Computed values

Within PBE, cubic Ba2BiTaO6 (space group Fm-3m) (+1.6% biaxial strain parallel to (001)) is found to have an energy relative to the unstrained cell of 6.442 meV/atom and a mean in-plane stress, positive in tension of 4.090 GPa.

Within PET-OMat-S (machine-learned potential), a two-dimensional structure of ZrMoS4 (+0.5% equibiaxial in-plane strain) is found to have an energy relative to the unstrained cell of 0.656 meV/atom and a mean in-plane stress, positive in tension of 0.629 N/m.

Within SCAN, GaBP2 (space group P3m1) (ε_[0001] = +1%, uniaxial) is found to have an energy relative to the unstrained cell of 1.437 meV/atom and a uniaxial stress, positive in tension of 3.035 GPa.

A two-dimensional structure of Hf3S5Te (+1.5% equibiaxial in-plane strain) was studied in PET-OMat-S+D3(BJ) (machine-learned potential), where its energy relative to the unstrained cell equals 4.616 meV/atom and its mean in-plane stress, positive in tension equals 1.254 N/m.

Within PBEsol, SiO2 (space group P6222) (-1% biaxial strain in the (10-10) plane) is found to have an energy relative to the unstrained cell of 1.988 meV/atom and a mean in-plane stress, positive in tension of -2.073 GPa.

Within MACE-MPA-0+D3(BJ) (machine-learned potential), LaAlO3 (space group Imma) (+3.6% biaxial strain parallel to (001)) is found to have an energy relative to the unstrained cell of 34.09 meV/atom and a mean in-plane stress, positive in tension of 13.05 GPa.

Within MACE-MPA-0 (machine-learned potential), TaMo (space group Cmmm) (-0.8% biaxial strain parallel to (001)) is found to have an energy relative to the unstrained cell of 2.322 meV/atom and a mean in-plane stress, positive in tension of -2.823 GPa.

B2 AgF (-2% biaxial strain parallel to (001)) was studied in SCAN, where its energy relative to the unstrained cell equals 4.370 meV/atom and its mean in-plane stress, positive in tension equals -2.187 GPa.

Ge3BiGaTe6 (space group R3m) (+1.2% biaxial strain parallel to (0001)) was studied in rev-vdW-DF2, where its energy relative to the unstrained cell equals 1.507 meV/atom and its mean in-plane stress, positive in tension equals 0.728 GPa.

Within PBEsol, Pb2AlTaO6 (space group P4/mmm) (strained +3% in shear between [001] and [110]) is found to have an energy relative to the unstrained cell of 3.717 meV/atom and a shear stress of 3.261 GPa.

Within PBE+D3(BJ), TaWSe4 (space group C2/m) (-1.5% biaxial strain parallel to (100)) is found to have an energy relative to the unstrained cell of 6.639 meV/atom and a mean in-plane stress, positive in tension of -3.405 GPa.

Within PET-OMAD-S (machine-learned potential), TaVO5 (space group P21/m) (+4.5% shear strain between [100] and [010]) is found to have an energy relative to the unstrained cell of 2.903 meV/atom and a shear stress of 2.092 GPa.